{"compound": "reaction Ru(C6H6)(chd)* + O* → Ru(cyclo[CH2CHCHCHCHCH])(C6H6)* + OH* on Ru(0001) precovered with 5.0 O per nm²", "system": "1.59 nm² cell, chd: 1,3-cyclohexadiene", "method": "optB88-vdW//rev-vdW-DF2", "remark": "the same calculation in rev-vdW-DF2 missed its lab check on clean surfaces' barriers; the clean surface's cell may differ in width", "energy of the transition state less that on the clean surface, both relative to the gas [eV]": 0.26}